Mg$_{2}$OS in Pmmn, conduction-band electrons / HSE06 + spin-orbit coupling / Seebeck coefficient at 900 K and a carrier concentration of 1e+18 cm⁻³ -595 uV/K / Seebeck coefficient at 900 K and a carrier concentration of 1e+19 cm⁻³ -398 uV/K / Seebeck coefficient at 900 K and a carrier concentration of 1e+20 cm⁻³ -210 uV/K / Seebeck coefficient at 900 K and a carrier concentration of 1e+21 cm⁻³ -79 uV/K